With ωB97M-V//r²SCAN+rVV10 with a CCSD(T) cluster correction, we obtain for the reaction O-H* + (O)2SiHCl* → (O)3SiH* + HCl (later ligand exchange; following O-H* + SiHCl3 → O-SiHCl2* + HCl and then O-H* + O-SiHCl2* → (O)2SiHCl* + HCl; the grafted Si is bonded to two O of the surface) on non-crystalline SiO2 with 4.1 surface OH per nm² (1.45 nm² cell) (remark: r2SCAN+rVV10 missed its lab check on barriers; may be largely strain; one patch of a glass that a learned potential made) an activation barrier of 2.31 eV and a barrier for the back reaction of the adsorbed products of 0.64 eV.

With HSE06-D3(BJ)//r²SCAN+rVV10 with a ωB97M-V cluster correction, we obtain for the etch step (*Si)3Si• + HCl(g) → (*Si)3SiCl + H(g) (the dangling bond taking Cl from HCl) on H-covered Si(111) with one adatom bound to each topmost Si (1.15 nm² cell) (remark: r2SCAN+rVV10 missed its lab check on barriers; semilocal DFT tends to lower or remove radicals' barriers) an energy barrier from the adsorbed reactants to the transition state of 0.91 eV, a transition-state energy relative to the separated reactants of 0.78 eV and a transition-state energy relative to the adsorbed products of 0.53 eV.

Calculations on the reaction N-H* + LaCp3 → N-La(C5H5)2* + CpH (LaCp3 = tris(cyclopentadienyl)lanthanum) on NH2/NH-terminated amorphous Si3N4 (4.3 NH2/nm², 4.3 NH/nm²) (1.16 nm² cell) with HSE06-D3(BJ)//r²SCAN+rVV10 (remark: r2SCAN+rVV10 missed its lab check on barriers; crowded by its periodic images; its edge-sharing tetrahedra may be unusually reactive; one patch of a glass that a learned potential made; the slab has a lower form) yield an E_a from the adsorbed state of 1.01 eV and a transition-state energy relative to the separated reactants of -0.72 eV.